DFT results

Formula	System	Method	Remark	Result
amorphous 1:3:6 indium-gallium-zinc oxide	Zn atom (bonded to 5 O; 2.70 Å from the defect) at an O vacancy holding one H (charge -1; as H on metal; the missing O was bonded to 1 Ga and 2 Zn; nearest metals Ga at 1.5 Å, Zn at 1.7 Å, Zn at 1.8 Å, Zn at 2.7 Å and Ga at 3.3 Å)	r2SCAN	such values missed their lab check; a learned potential made the glass; metals trap two of the electrons, and in HSE06 such forms are almost never as stable as charge +1	C_Q (e²qQ/h) of ⁶⁷Zn 19.5 MHz; EFG asymmetry parameter η 0.87
amorphous 1:1:4 indium-gallium-zinc oxide	Zn atom (bonded to 4 O; 3.78 Å from the defect) at an O vacancy (charge +2; the missing O was bonded to 1 Ga and 3 Zn; nearest metals Zn at 2.2 Å, Zn at 2.4 Å, Ga at 2.4 Å, Zn at 2.6 Å and Ga at 3.1 Å)	LAK on r2SCAN geometries	such values missed their lab check; a learned potential made the glass	C_Q (e²qQ/h) of ⁶⁷Zn -5.8 MHz
amorphous InGaZnO4 with a low mass density of 4.75 g cm⁻³	Zn atom (bonded to 4 O; 3.15 Å from the defect) at interstitial H (charge -1; as H on metal; nearest metals In at 1.8 Å, Ga at 2.8 Å, In at 3.1 Å, In at 3.1 Å and Zn at 3.2 Å)	LAK on r2SCAN geometries	such values missed their lab check; a learned potential made the glass; usually not the lowest form at this charge	C_Q (e²qQ/h) of ⁶⁷Zn -18.1 MHz
amorphous oxide of In and Zn in the atomic ratio 1:1	Zn atom (bonded to 4 O; 3.43 Å from the defect) at an O vacancy (charge 0; the missing O was bonded to 3 In and 1 Zn; nearest metals Zn at 1.8 Å, In at 2.0 Å, In at 2.5 Å, In at 2.7 Å and Zn at 2.8 Å)	LAK on r2SCAN geometries	such values missed their lab check; a learned potential made the glass	C_Q (e²qQ/h) of ⁶⁷Zn -28.0 MHz
amorphous oxide of In and Zn in the atomic ratio 1:5	Zn atom (bonded to 4 O; 3.90 Å from the defect) at an O vacancy holding one H (charge +1; as H on metal; the missing O was bonded to 1 In and 3 Zn; nearest metals Zn at 1.9 Å, Zn at 2.0 Å, In at 2.4 Å, Zn at 2.8 Å and Zn at 3.1 Å)	r2SCAN	such values missed their lab check; a learned potential made the glass; the sign means little, as η is near 1	C_Q (e²qQ/h) of ⁶⁷Zn 15.6 MHz; EFG asymmetry parameter η 0.92
amorphous In-Ga-Zn oxide (In:Ga:Zn = 2:2:1)	Zn atom (bonded to 4 O; 3.22 Å from the defect) at interstitial H (charge -1; as a hydroxyl; nearest metals Ga at 2.3 Å, In at 2.5 Å, In at 2.7 Å, In at 2.9 Å and Zn at 3.2 Å)	HSE06 on r2SCAN geometries	such values missed their lab check; a learned potential made the glass; metals trap two of the electrons, and in HSE06 such forms are almost never as stable as charge +1	C_Q (e²qQ/h) of ⁶⁷Zn 25.7 MHz
amorphous 3:1:1 indium-gallium-zinc oxide	Zn atom (bonded to 5 O; 2.55 Å from the defect) at interstitial H (charge +1; as a hydroxyl; nearest metals Zn at 2.5 Å, In at 2.7 Å, Zn at 2.7 Å, In at 2.8 Å and Zn at 2.8 Å)	r2SCAN	such values missed their lab check; a learned potential made the glass	C_Q (e²qQ/h) of ⁶⁷Zn -11.3 MHz; EFG asymmetry parameter η 0.81
amorphous In-Zn oxide (In:Zn = 1:2)	Zn atom (bonded to 5 O; to 4 O without the defect; 2.77 Å from the defect) at interstitial H (charge -1; as H on metal; nearest metals Zn at 1.6 Å, In at 2.0 Å, Zn at 2.3 Å, Zn at 2.8 Å and In at 3.3 Å)	HSE06 on r2SCAN geometries	such values missed their lab check; a learned potential made the glass; usually not the lowest form at this charge	C_Q (e²qQ/h) of ⁶⁷Zn -24.4 MHz